DFT results

| crystal | space group | case | theory | remark | result |
|---|---|---|---|---|---|
| antiperovskite Sc3AlN | - | neutral N monovacancy, 40-atom cell | PBE | - | D(E) averaged from about 0.4 eV below to about 0.4 eV above EF 0.528 states/eV per atom |
| CaMgScGe2 | Cmmm | - | PBE | - | D(E) averaged from about 0.4 eV below to about 0.4 eV above EF 0.485 states/eV per atom |
| Ti4BNS2 | P-3m1 | - | PBE | - | D(E) averaged from about 0.4 eV below to about 0.4 eV above EF 0.299 states/eV per atom |
| CsAgF3 | I4/mcm | K substituting for Cs, 1 in 6 | PBEsol | - | D(E) averaged from about 0.4 eV below to about 0.4 eV above EF 0.247 states/eV per atom |
| Ta3MoSe8 | P1 | neutral Ta monovacancy (site 1 of 3), 24-atom cell | optB88-vdW | - | D(E) averaged from about 0.4 eV below to about 0.4 eV above EF 0.493 states/eV per atom |
| ordered Sn0.5Ge0.5 | F-43m | - | revPBE | - | D(E) averaged from about 0.4 eV below to about 0.4 eV above EF 0.087 states/eV per atom |
| WRuO4 | P-421m | P atom occupying an O lattice site (next to 2 Ru and 1 W), 1 in 16 | LDA | - | D(E) averaged from about 0.4 eV below to about 0.4 eV above EF 0.283 states/eV per atom |
| ordered Zr0.25Ti0.75Si2 | C222 | neutral Si on the Ti site (site 1 of 2), 24-atom cell | PBEsol | - | D(E) averaged from about 0.4 eV below to about 0.4 eV above EF 0.392 states/eV per atom |
| Rb2Cd8As3P3 | P2/m | - | PBEsol | doubtful | D(E) averaged from about 0.4 eV below to about 0.4 eV above EF 0.066 states/eV per atom |
| V2HfMoO8 | Cmmm | Nb atom occupying a vanadium lattice site, 1 in 4 | r2SCAN | - | D(E) averaged from about 0.4 eV below to about 0.4 eV above EF 0.273 states/eV per atom; spin polarization P close to the Fermi level 99.62 %; net μ_spin per cell 8 μ_B; largest atomic spin magnetic moment 1.665 μ_B |
| MoSi2C3 | P3m1 | Sb atom occupying a Si lattice site (site 1 of 2), 12.5% Sb | rSCAN | - | D(E) averaged from about 0.4 eV below to about 0.4 eV above EF 0.358 states/eV per atom |
| VCrCSi | R3m | - | PBEsol | - | D(E) averaged from about 0.4 eV below to about 0.4 eV above EF 0.953 states/eV per atom; spin polarization P close to the Fermi level -2.54 %; largest atomic spin magnetic moment 0.267 μ_B |